Simulation summary

platinum monoboride (PtB) in I4/mmm, No. 139, (100) surface plane, slab thickness = 3.8 Å
functional: TM
work function: 5.05 eV

CuSn2, (001)-oriented film, roughly 12 angstroms thick
functional: DFT (PBEsol)
work function: 4.46 eV